{"compound": "interstitial O atom in the vicinity of the a-ZrO2/a-Al2O3 interface", "system": "4.4 Å into the amorphous ZrO2 from interface 2, bonded to 2 O + 1 Zr at charge +2, bonded to 3 Zr at charge -2", "method": "HSE06", "remark": "one site in one model; the glass itself may hold the carrier; this method missed its lab check", "(+2/+1) charge transition level above the a-ZrO2 VBM [eV]": 0.41, "(+2/+1) charge transition level below the CBM of amorphous ZrO2 [eV]": 4.65, "(+2/+1) charge transition level above the a-Al2O3 VBM [eV]": 0.03, "(+2/+1) charge transition level below the CBM of amorphous Al2O3 [eV]": 5.41}